Formula; System; Functional; Expectation value of S² (0.25 Å apart); Expectation value of S² (0.3 Å apart); Expectation value of S² (0.35 Å apart); Expectation value of S² (0.4 Å apart); Expectation value of S² (0.45 Å apart); Expectation value of S² (0.5 Å apart)
Ar–Sb pair (neutral atoms, isolated); lowest-lying state found, unrestricted orbitals; scalar-relativistic r2SCAN; 0.75; 0.78; 0.75; 0.75; 0.76; 3.76